Simulation summary

harmonic transition-state theory on optB88-vdW//rev-vdW-DF2 predicts that the reaction cyclo[CCHCHCHCH]* → cyclo[CCCHCHCH]* + H* on Al/Sc-terminated Al3Sc(111) precovered with 13.8 Al per nm² (lateral cell area: 1.16 nm²) (remark: the same calculation in rev-vdW-DF2 missed its lab check on clean surfaces' barriers; the surface itself rearranges; an adsorbed state may be short-lived) has a log10 of the reverse reaction rate per site in s⁻¹ at unit coverages and 300 °C of 6.3.

harmonic transition-state theory on rev-vdW-DF2 predicts that the breakup of surface-bound CH₃NH into surface-bound CH₂NH and H fragments on (021)-oriented, Si-terminated C49 TiSi₂ (crystal axes chosen so that a < c < b) (remark: this method missed its lab check on barriers; the surface itself rearranges) has a log10 of the reverse reaction rate per site in s⁻¹ at unit coverages and 300 °C of 5.6.

harmonic transition-state theory on optB88-vdW//rev-vdW-DF2 predicts that the reaction MoCp(NO)* → Mo(Cp)* + NO* on Mo(111) (remark: the same calculation in rev-vdW-DF2 missed its lab check on barriers; only an estimate, as no saddle converged; a reactant or product has no intact minimum) has a log10 of the reverse reaction rate per site in s⁻¹ at unit coverages and 300 °C of 3.6.

harmonic transition-state theory on rev-vdW-DF2 predicts that RuI₂(ads) → RuI(ads) + I(ads) on the Ru(0001) surface (remark: this method missed its lab check on barriers; a pose with a barely broken bond is lower) has a log10 of the reverse reaction rate per site in s⁻¹ at unit coverages and 300 °C of 11.6.

harmonic transition-state theory on r²SCAN+rVV10//rev-vdW-DF2 gives PH* dissociation into H* and P* on the Si-terminated (101̄1) surface of hexagonal MoSi₂ (remark: the same calculation in rev-vdW-DF2 missed its lab check on barriers) a log10 of the reverse reaction rate per site in s⁻¹ at unit coverages and 300 °C of 5.2.

harmonic transition-state theory on r²SCAN+rVV10//rev-vdW-DF2 gives the reaction Ti(C₂H₅)Br₃* + H* → TiBr₃* + C₂H₆* on Al-terminated γ-TiAl(110) (remark: the same calculation in rev-vdW-DF2 missed its lab check on barriers; the energy of spin polarization is rev-vdW-DF2's; a much lower path may exist; the slab's lower magnetic state isn't used) a log10 of the reverse reaction rate per site in s⁻¹ at unit coverages and 300 °C of 1.0.

harmonic transition-state theory on r²SCAN+rVV10//rev-vdW-DF2 gives the reaction Pt(cyclo[CH2CH2CHCHCH2CHCHCH])(CH3)2* → Pt(CH3)2* + cyclo[CH2CH2CHCHCH2CHCHCH]* on Si-terminated PtSi(011) (axes b < a < c) (remark: the same calculation in rev-vdW-DF2 missed its lab check on barriers; a pose with a barely broken bond is lower; the surface itself rearranges; the saddle is mainly another motion than the bond's breaking) a log10 of the reverse reaction rate per site in s⁻¹ at unit coverages and 300 °C of -6.8.